Calculated properties

## Na substituting for Zr in amorphous ZrB₂, mean over sites
DFT (r2SCAN) results
remark: not checked against measurements; a learned potential made the glass; sites were chosen for an easy hop of the host's atom
impurity–vacancy binding energy with a neighboring V_Zr (positive values mean attraction): 0.16 eV
migration barrier into a neighboring Zr vacancy: 0.43 eV
vacancy-mechanism activation energy referenced to Zr self-diffusion, ΔEm − Eb with Eb positive for attraction: -1.18 eV